Simulation summary

InAl(BO3)2 in R-3 by DFT (r2SCAN) -> high-frequency relative permittivity 3.27, phonon contribution to the static permittivity 5.49, index of refraction 1.81, birefringence Δn 0.088, R (below E$_g$) 0.083, electronic polarisability 9.38 Å³ per formula unit
anti-PbCl2-type Cs$_2$Se by hybrid DFT (HSE06) -> high-frequency relative permittivity 3.77, index of refraction 1.94, birefringence Δn 0.031, R (below E$_g$) 0.102, electronic polarisability 14.7 Å³ per formula unit